Calculations on C₂CuNb₄S₄ (No. 156) with r²SCAN+rVV10 yield a mean interband ε2 from 800 to 2500 nm of 15.
With r²SCAN+U, we obtain for Rb4CoO4 (P42/nmc) a magnetic moment of 0.0 μB per atom.
With r²SCAN shifted to the HSE06 gap, we obtain for B₃N₆NaSr₄ (No. 229) an onset of direct absorption at 10 per μm of 4.71 eV, a direct absorption at 589 nm of 0.00 per μm and an efficiency of an ideal solar cell 0.5 μm thick by direct absorption of 0.0 %.
Calculations on Bi₂Pb₆Po₂S₇ (No. 166) with r²SCAN+rVV10 yield an energy above hull of 2 meV/atom, a cohesive energy of 3.50 eV/atom, a density of 7.98 g/cm³ and a formation energy with spin-orbit coupling of -0.434 eV/atom.
With DFT (r2SCAN), we obtain for CrS₆Sc₂Zr (No. 146) an elastic constant (C15) of -9.6 GPa.
Calculations on Br₂ClHRb₄ (No. 10) with r²SCAN with spin–orbit coupling yield a r2SCAN gap with the coupling of 4.12 eV.
With r²SCAN+rVV10, we obtain for C₆H₅ClN₂O₂ (No. 2) a hole mass (at 18° from [111]) of 10 m_e, a hole mass (at 16° from [10−1]) of 14 m_e and a hole mass (at 11° from the normal to the ac plane) of 15 m_e.
With r²SCAN+rVV10, we obtain for AsSe₂Sn₃ (No. 139) a mean interband ε2 from 800 to 2500 nm of 31.
With hybrid DFT (HSE06), we obtain for CsEuFeO₃ (No. 63) a computed gap of one spin of 4.26 eV.
With DFT (r2SCAN), we obtain for YCmO₄ (No. 166) a unscreened plasma energy of free electrons of 1.81 eV, a least unscreened plasma energy over polarisations of 1.29 eV, a lowest plasmon of 13.95 eV, a sunlight absorbed by an opaque piece of 70 %, a daylight through a 10 nm film of 61 % and a width of hyperbolic range of 0.00 eV.
With r²SCAN+rVV10, we obtain for Br₂ClCsCu (No. 139) an electron mass (in the ab plane) of 0.15 m_e.
With DFT (r2SCAN), we obtain for Sr2DyCu2GaO7 (Ima2) a hole mass (along b) of 0.32 m_e and a hole mass (along c) of 0.49 m_e.
With DFT (r2SCAN), we obtain for In₂ScSn (No. 123) a quadrupole coupling size (In) of 128 MHz, a highest NQR line (In) of 20.7 MHz, a field gradient Vzz (Sn) of 20.7 ×10²¹ V/m² and a field gradient's asymmetry (Sn) of 0.00.
Calculations on BaCaFe₄O₇ (No. 9) with hybrid DFT (HSE06) yield a sizes of the largest moments within atomic spheres (Fe) of 3.74 μB and a sizes of the largest moments within atomic spheres (O) of 0.26 μB.
With DFT (r2SCAN), we obtain for CuGa₈Mg₂ (No. 123) a reflectance (450 nm) of 84 %, a reflectance (550 nm) of 83 %, a reflectance (633 nm) of 84 % and a reflectance (650 nm) of 84 %.
With DFT (r2SCAN), we obtain for Ag₂Au₄CaGa (No. 166) a reflectance (450 nm) of 73 %, a reflectance (550 nm) of 72 %, a reflectance (633 nm) of 73 % and a reflectance (650 nm) of 73 %.
With r²SCAN+rVV10, we obtain for ordered In₀.₅Al₀.₅I₂ (No. 11) a formation energy of -0.7 eV per atom.
Calculations on LaO₆ScTc (No. 5) with r²SCAN shifted to the HSE06 gap yield a refractive index at long wavelengths of 2.36, an electronic permittivity of 5.58, a refractive index at 589 nm of 2.15, a birefringence at long wavelengths of 0.093, a birefringence at 589 nm of 0.565 and an onset of direct absorption at 1 per μm of 1.67 eV.
With hybrid DFT (HSE06), we obtain for N₂TeTh₂ (No. 139) a computed least direct gap of 2.38 eV, a computed band gap with spin-orbit coupling of 1.95 eV and a computed least direct gap with spin-orbit coupling of 2.05 eV.
With DFT (r2SCAN), we obtain for ordered Mg₂.₅Zn₀.₅Pd₂ (No. 123) a bulk modulus of 91 GPa.
With DFT (r2SCAN), we obtain for FeNi₅Pt₂ (No. 139) an interband ε2 (3 eV) of 12 and an interband ε2 (5 eV) of 5.4.
With DFT (r2SCAN), we obtain for RhRuSc₂ (No. 123) a colour CIELAB (L*) of 70, a colour CIELAB (a*) of 1, a colour CIELAB (b*) of 4 and a colour CIELAB (C*) of 4.
With DFT (r2SCAN), we obtain for AlCa₂ (No. 139) a field gradient Vzz (Ca) of -0.10 ×10²¹ V/m², a field gradient's asymmetry (Ca) of 0.00, a quadrupole coupling size (Ca) of 0.096 MHz, a highest NQR line (Ca) of 0.020 MHz, a field gradient Vzz (Al) of -0.82 ×10²¹ V/m² and a field gradient's asymmetry (Al) of 0.00.
With DFT (r2SCAN), we obtain for NiRh₃Zn₂ (No. 65) a magnetisation of 0.36 T and a spin polarisation at Fermi level of 1 %.